Computed values

Calculations on the As$_{2}$Ge$_{2}$KNa(11-20) surface [P3m1, trigonal] (3.8 Å film) with HSE03 yield an EA of 2.12 eV.
Calculations on NaZnAsO$_4$ (1 0 0) [I-4, tetragonal] (t$_{film}$ = 10.2 Å) with LDA yield an EA of 4.44 eV.